Computed values

Compound; Space group; Case; Theory; Remark; Result
ZrSnSSe3; Pm, #6; atomically thin sheet, 2-layer slab; SevenNet-0+D3(BJ) (machine-learned potential); -; cleavage energy 0.4 J/m2
CaPt3Al2; P6/mmm, #191; -; r2SCAN; doubtful; density of states within about 0.4 eV of the Fermi level 0.249 states/eV per atom
cinnabar-type CdTe; P3121; Bi substituting for Cd, 1 in 12; optB88-vdW; doubtful: it includes the strain energy of another functional's geometry; substitution energy 0.6 eV
half-Heusler DyPdBi; -; copper incorporated on the palladium sublattice (CuPd), 1 out of 8; PBEsol; -; spin polarisation near the Fermi level -90.74 %